Simulation summary

compound	space group	system	theory	remark	result
MgSc2InN	P4/mmm	substitutional O on the N site, 1 of 8 replaced	r²SCAN	-	electronic DOS in a window of about ±0.4 eV centered on the Fermi energy 0.223 states/eV per atom
Y4MnGe8	Pmm2	neutral missing Y atom (site 3 of 4), calculated in a cell of 26 atoms	PBEsol	-	electronic DOS in a window of about ±0.4 eV centered on the Fermi energy 0.564 states/eV per atom; spin polarization ratio near the Fermi energy -7.47 %; net spin magnetisation per cell 4.182 μB; largest local magnetic moment (spin contribution) 1.893 μB
9R-BaRuO3	-	-	WC	-	electronic DOS in a window of about ±0.4 eV centered on the Fermi energy 0.587 states/eV per atom
Ag4Cu5	Cm	-	PBEsol	-	electronic DOS in a window of about ±0.4 eV centered on the Fermi energy 0.293 states/eV per atom
Sc3CP	Cmcm	substitutional S on the C site, 1 of 6 replaced	MVS	doubtful: the average over energy may be far from the value at the Fermi level itself, and can even change the other way	electronic DOS in a window of about ±0.4 eV centered on the Fermi energy 0.637 states/eV per atom
Hf6VSb2	P31m	neutral missing Sb atom, calculated in a cell of 27 atoms	PBEsol	-	electronic DOS in a window of about ±0.4 eV centered on the Fermi energy 0.849 states/eV per atom
TaPt	Pmma	Zn substituting for Pt, 1 in 16	TASK	-	electronic DOS in a window of about ±0.4 eV centered on the Fermi energy 0.671 states/eV per atom
MoPd9Ag2	P4/mmm	-	r²SCAN+rVV10	-	electronic DOS in a window of about ±0.4 eV centered on the Fermi energy 0.907 states/eV per atom
BaLaTe2	R3m	-	optB88-vdW	-	electronic DOS in a window of about ±0.4 eV centered on the Fermi energy 0.544 states/eV per atom
SnGe2	Pmm2	neutral F in an interstitial position, calculated in a cell of 24 atoms	BEEF-vdW	-	electronic DOS in a window of about ±0.4 eV centered on the Fermi energy 0.136 states/eV per atom
Cu3SbS4	Pmn21	Ge substituting for S (site 3 of 3), 1 in 16	PBEsol	-	electronic DOS in a window of about ±0.4 eV centered on the Fermi energy 0.390 states/eV per atom
Au4Ag7	P-6m2	neutral missing Au atom (10-fold site), calculated in a cell of 33 atoms	PBEsol	-	electronic DOS in a window of about ±0.4 eV centered on the Fermi energy 0.281 states/eV per atom
CaC6	P63/mmc	neutral missing C atom, calculated in a cell of 42 atoms	PBEsol	-	electronic DOS in a window of about ±0.4 eV centered on the Fermi energy 0.214 states/eV per atom
Y4BiAs2Se	P2/m	neutral missing Y atom (next to 3 As, 2 Bi and 1 Se), calculated in a cell of 32 atoms	LDA	-	electronic DOS in a window of about ±0.4 eV centered on the Fermi energy 0.224 states/eV per atom
Ba2In5Al3	P-4m2	neutral missing Al atom (4-fold site), calculated in a cell of 30 atoms	HSE06	-	electronic DOS in a window of about ±0.4 eV centered on the Fermi energy 0.249 states/eV per atom
Ta2V2Cr3W5Mo4	I-42m	-	vdW-DF-cx	-	electronic DOS in a window of about ±0.4 eV centered on the Fermi energy 0.532 states/eV per atom
ScCoCuIn	F-43m	neutral Cu-on-Sc antisite, 32-atom cell	PBEsol	doubtful	electronic DOS in a window of about ±0.4 eV centered on the Fermi energy 0.708 states/eV per atom; spin polarization ratio near the Fermi energy -4.91 %; net spin magnetisation per cell 0.796 μB; largest local magnetic moment (spin contribution) 0.748 μB
MnAsSe2S2	P-1	-	LDA	-	electronic DOS in a window of about ±0.4 eV centered on the Fermi energy 0.353 states/eV per atom; spin polarization ratio near the Fermi energy -18.41 %; largest local magnetic moment (spin contribution) 2.615 μB
Mg4ZrNb3N8	R-3m	Pb substituting for Nb, 1 in 6	PBEsol	-	electronic DOS in a window of about ±0.4 eV centered on the Fermi energy 0.280 states/eV per atom
Hf3Ru4Al	R-3m	neutral Ru vacancy (14-fold site), 32-atom cell	PBEsol	-	electronic DOS in a window of about ±0.4 eV centered on the Fermi energy 0.429 states/eV per atom
Ni6InSb	P-6m2	neutral In antisite on the Ni site (site 2 of 2), calculated in a cell of 24 atoms	MS1	-	electronic DOS in a window of about ±0.4 eV centered on the Fermi energy 0.730 states/eV per atom
Sc4SbTe3	C2/m	substitutional Se on the Te site (site 1 of 2), 1 of 18 replaced	LDA	-	electronic DOS in a window of about ±0.4 eV centered on the Fermi energy 0.722 states/eV per atom
Ba2HgIn	Immm	-	optB88-vdW	-	electronic DOS in a window of about ±0.4 eV centered on the Fermi energy 0.712 states/eV per atom
SrAgSi	P63/mmc	-	optB88-vdW	-	electronic DOS in a window of about ±0.4 eV centered on the Fermi energy 0.688 states/eV per atom